According to GGA-PBEsol, the point defect Ti(Hf) (6-fold site) in tetragonal Hf₅Si₄ (P4₁2₁2, tetragonal) (1 in every 20 substituted) has a substitution energy of -0.14 eV.
According to GGA-PBEsol, the point defect In(Sc) in trigonal BaS₃Sc₂ (P3̄m1, trigonal) (1 in every 8 substituted) has a substitution energy of 3.76 eV.
According to GGA-PBEsol, the point defect Si(Al) (site 2 of 5) in rhombohedral Al₅As₅B₂P₂ (R3m, rhombohedral) (1 in every 15 substituted) has a substitution energy of 1.23 eV.
According to PET-MAD-S 1.6 (machine-learned potential), the point defect P(S) (next to 1 Mg and 3 Zn) in monoclinic MgS₂Te₂Zn₃ (Pm, monoclinic) (1 in every 8 substituted) has a substitution energy of 1.65 eV.